Computed values

DFT (PBE) predicts that galena (lead(II) sulfide) has a formation energy from the elements of -0.6 eV per atom. In experiments on it, the formation enthalpy is -100 kJ/mol (298 K). DFT (PBEsol) gives TlAuO in No. 67 a formation energy from the elements of -0.2 eV per atom. DFT (PBE) predicts that CdZn3Se2Te2 in No. 115 has a formation energy from the elements of -0.5 eV per atom. DFT-LDA gives Mo2Fe2N in No. 123 (remark: doubtful: it includes the strain energy of another functional's geometry) a formation energy from the elements of -0.2 eV per atom. r2SCAN+rVV10 predicts that CdSb4Te7 in P-3m1 has a formation energy from the elements of -0.2 eV per atom. r2SCAN+rVV10 gives NaLiMn3O6 in No. 5 (remark: doubtful: it includes the strain energy of another functional's geometry) a formation energy from the elements of -2.1 eV per atom. DFT (PBEsol) predicts that thallium gallium telluride (TlGaTe2) in No. 140 has a formation energy from the elements of -0.3 eV per atom. TPSS predicts that Ni5Ga3 in No. 65 has a formation energy from the elements of -0.4 eV per atom. DFT-LDA gives Ba3CaF8 in No. 221 (remark: doubtful: it includes the strain energy of another functional's geometry) a formation energy from the elements of -4.1 eV per atom. r2SCAN meta-GGA gives zinc silicon nitride (ZnSiN2) in No. 160 a formation energy from the elements of -0.6 eV per atom. DFT (PBEsol) predicts that Ge2Sb2Se2Te3 in No. 8 (remark: doubtful: it includes the strain energy of another functional's geometry) has a formation energy from the elements of -0.1 eV per atom. MACE-MPA-0 (machine-learned potential) predicts that SrBaRu2O6 in No. 123 has a formation energy from the elements of -1.9 eV per atom.